Within r2SCAN meta-GGA, rhombohedral InGaZnO4 (R3m) with Si substituting for 11.1% of the In (1.4×10²¹ dopants per cm³) (Ga/Zn layer-ordered crystal, periodic neutral dopants, pristine r2SCAN cell, no SOC) (remark: not checked against measurements) is found to have an εF − εc of 1.330 eV.
ZnO (P63mc) with Zr on 2.78% of the Zn sites (1.2×10²¹ cm⁻³) (periodic array of neutral dopants, at the undoped r2SCAN lattice, no spin-orbit coupling) was studied in LAK on r2SCAN geometries (remark: not checked against measurements), where its EF − EC (rigid-band approximation, undoped host at the same electron concentration) equals 1.645 eV and its electronic density of states at EF from the undoped band structure, rigidly filled with the same number of conduction electrons equals 3.1e+21 per eV per cm³.
ZnO (P63mc) with La on 6.25% of the Zn sites (2.6×10²¹ cm⁻³) (periodic array of neutral dopants, at the undoped r2SCAN lattice, no spin-orbit coupling) was studied in HSE06 on r2SCAN geometries (remark: not checked against measurements), where its EF − EC (undoped host with the same number of electrons in jellium) equals 1.854 eV.
In2O3 (cubic, Ia-3) with a substitutional Si content of 9.5×10²⁰/cm³ (3.12% of In lattice sites) (periodically repeated neutral dopants, site with 6 O neighbors and point symmetry -3, r2SCAN lattice constants of the pristine host, no SOC) was studied in LAK on r2SCAN geometries (remark: not checked against measurements; another form is close in energy, and other methods may prefer it), where its EF − EC (rigid-band approximation, undoped host at the same electron concentration) equals 1.172 eV and its electronic density of states at EF from the undoped band structure, rigidly filled with the same number of conduction electrons equals 1.6e+21 per eV per cm³.
Within r2SCAN meta-GGA, cubic SiC (3C, F-43m) doped with 7.6×10²⁰ cm⁻³ Sb (1.56% of the Si sites) (periodically repeated neutral dopants, lattice constants fixed at the undoped r2SCAN values, no SOC) (remark: not checked against measurements) is found to have an εF − εc of 0.417 eV.
Si-doped In2O3 (Ia-3, 6.25% of In sites substituted, 1.9×10²¹ cm⁻³) (periodically repeated neutral dopants, site with 6 O neighbors and point symmetry -3, r2SCAN lattice constants of the pristine host, no SOC) was studied in r2SCAN meta-GGA (remark: not checked against measurements; another form is close in energy, and other methods may prefer it), where its EF − EC (undoped host with the same number of electrons in jellium) equals 1.702 eV.
Within r2SCAN meta-GGA, P-substituted 3C-SiC (F-43m) at a doping level of 3.0×10²¹ atoms/cm³ (6.25% of Si lattice positions) (periodically repeated neutral dopants, lattice constants fixed at the undoped r2SCAN values, no SOC) (remark: not checked against measurements) is found to have an εF − εc of 0.931 eV.
Within TASK on r2SCAN geometries, the F-43m GaAs host with silicon incorporated at 3.12% of the gallium lattice positions (6.9×10²⁰ cm⁻³) (periodically repeated neutral dopants, lattice constants fixed at the undoped r2SCAN values, no SOC) (remark: not checked against measurements; the sampled k-points may miss some valleys) is found to have an εF − εc of 0.631 eV.
As-substituted 3C-SiC (F-43m) at a doping level of 3.0×10²¹ atoms/cm³ (6.25% of Si lattice positions) (periodically repeated neutral dopants, lattice constants fixed at the undoped r2SCAN values, no SOC) was studied in TASK on r2SCAN geometries (remark: not checked against measurements), where its EF − EC (rigid-band approximation, undoped host at the same electron concentration) equals 1.031 eV and its electronic density of states at EF from the undoped band structure, rigidly filled with the same number of conduction electrons equals 5.2e+21 per eV per cm³.
3C-SiC (F-43m) with P on 3.7% of the Si sites (1.8×10²¹ cm⁻³) (periodic array of neutral dopants, at the undoped r2SCAN lattice, no spin-orbit coupling) was studied in TASK on r2SCAN geometries (remark: not checked against measurements), where its EF − EC (undoped host with the same number of electrons in jellium) equals 0.766 eV.
phosphorus-doped 4H-SiC (P6_3mc) with [P_C] = 3.8×10²⁰ cm⁻³ (0.781% of that sublattice) (charge-neutral periodic doping, quasicubic site bonded to 4 silicon atoms, cell fixed to the undoped r2SCAN lattice, dopant site symmetry 3m, no spin-orbit interaction) was studied in TASK on r2SCAN geometries (remark: not checked against measurements; another form is close in energy, and other methods may prefer it), where its EF − EC (rigid-band approximation, undoped host at the same electron concentration) equals 0.245 eV and its electronic density of states at EF from the undoped band structure, rigidly filled with the same number of conduction electrons equals 3e+21 per eV per cm³.
the F-43m GaAs host with tin incorporated at 3.7% of the gallium lattice positions (8.1×10²⁰ cm⁻³) (periodically repeated neutral dopants, lattice constants fixed at the undoped r2SCAN values, no SOC) was studied in r2SCAN meta-GGA (remark: not checked against measurements), where its EF − EC (rigid-band approximation, undoped host at the same electron concentration) equals 0.783 eV and its electronic density of states at EF from the undoped band structure, rigidly filled with the same number of conduction electrons equals 3.8e+21 per eV per cm³.
P63mc ZnO containing 2.6×10²¹ cm⁻³ of Al_Zn substitutional defects (6.25% of Zn sites) (periodically repeated neutral dopants, lattice constants fixed at the undoped r2SCAN values, no SOC) was studied in LAK on r2SCAN geometries (remark: not checked against measurements), where its EF − EC (undoped host with the same number of electrons in jellium) equals 1.746 eV.
Within TASK on r2SCAN geometries, InGaZnO4 (R3m) with Sn on 25% of the Ga sites (3.1×10²¹ cm⁻³) (crystal with Ga and Zn in separate layers, periodic array of neutral dopants, at the undoped r2SCAN lattice, no spin-orbit coupling) (remark: not checked against measurements) is found to have an EF − EC (undoped host with the same number of electrons in jellium) of 1.933 eV.
3C-SiC (F-43m) with Sb on 0.926% of the Si sites (4.5×10²⁰ cm⁻³) (periodic array of neutral dopants, at the undoped r2SCAN lattice, no spin-orbit coupling) was studied in r2SCAN meta-GGA (remark: not checked against measurements), where its εF − εc equals 0.302 eV.
ZnO (P63mc) with Hf on 6.25% of the Zn sites (2.6×10²¹ cm⁻³) (periodic array of neutral dopants, at the undoped r2SCAN lattice, no spin-orbit coupling) was studied in HSE06 on r2SCAN geometries (remark: not checked against measurements), where its EF − EC (rigid-band approximation, undoped host at the same electron concentration) equals 2.430 eV and its electronic density of states at EF from the undoped band structure, rigidly filled with the same number of conduction electrons equals 4.8e+21 per eV per cm³.